crystal; system; functional; remark; result
hydroxylated (101) face of α-cristobalite (SiO₂) bearing 4.9 Q³ silanols per nm²; "etch step (*O)3Zr(OH) + HF(g) + H2O(g) → (*O)3ZrF + H2O(g) + H2O(g) (HF replacing OH, with H2O as the proton's relay; Zr in place of the reacting Si atom), lateral cell size: 1.63 nm²"; HSE06-D3(BJ)//r2SCAN+rVV10; -; "calculated gap of the thin slab with its surface states (before the step) 7.52 eV; highest occupied level of the slab (before the step, relative to vacuum) -9.06 eV; lowest unoccupied level of the slab (before the step, relative to vacuum) -1.54 eV; calculated gap of the thin slab with its surface states (after the step, with any gaseous product gone) 7.64 eV; highest occupied level of the slab (after the step, with any gaseous product gone, relative to vacuum) -9.10 eV; lowest unoccupied level of the slab (after the step, with any gaseous product gone, relative to vacuum) -1.46 eV"
(100) surface of Si₀.₅Ge₀.₅ in the 2×1 reconstruction with one Cl at each end of every dimer; etch step (*Ge)(*Si)(*SiCl)GeCl + HCl(g) → (*Ge)(*SiCl)GeCl2 + *SiH (HCl breaking the Ge-Si back bond), at the Ge that starts bonded to Cl at 2.16, Si at 2.41, Si at 2.47 and Ge at 2.44 Å, whose 2.41 Å bond breaks, 1.22 nm² cell; HSE06-D3(BJ)//r2SCAN+rVV10; "its k-points omit Γ, so the gap may be too wide; one random arrangement of the alloy"; "calculated gap of the thin slab with its surface states (before the step) 1.89 eV; highest occupied level of the slab (before the step, relative to vacuum) -6.56 eV; lowest unoccupied level of the slab (before the step, relative to vacuum) -4.67 eV"
H-Ge(100) surface (2×1, 1 H on each dimer atom); etch step (*Ge)2(*GeH)GeH + HCl(g) → (*Ge)(*GeH)GeHCl + *GeH (HCl breaking the Ge-Ge back bond), lateral cell size: 1.28 nm²; HSE06-D3(BJ)//r2SCAN+rVV10; its k-points omit Γ, so the gap may be too wide; "calculated gap of the thin slab with its surface states (before the step) 1.75 eV; highest occupied level of the slab (before the step, relative to vacuum) -5.11 eV; lowest unoccupied level of the slab (before the step, relative to vacuum) -3.36 eV; calculated gap of the thin slab with its surface states (at the transition state) 1.68 eV; calculated gap of the thin slab with its surface states (with the products adsorbed) 1.78 eV"
(111) face of silicon with all top-layer atoms singly terminated by CH₃; etch step (*Si)3Si(CH3) + HF(g) → (*Si)3SiF + CH4(g) (HF replacing CH3), lateral cell size: 1.15 nm²; HSE06-D3(BJ)//r2SCAN+rVV10; its k-points omit Γ, so the gap may be too wide; "calculated gap of the thin slab with its surface states (before the step) 1.81 eV; highest occupied level of the slab (before the step, relative to vacuum) -4.37 eV; lowest unoccupied level of the slab (before the step, relative to vacuum) -2.56 eV; calculated gap of the thin slab with its surface states (at the transition state) 1.79 eV; calculated gap of the thin slab with its surface states (after the step, with any gaseous product gone) 1.80 eV; highest occupied level of the slab (after the step, with any gaseous product gone, relative to vacuum) -4.58 eV"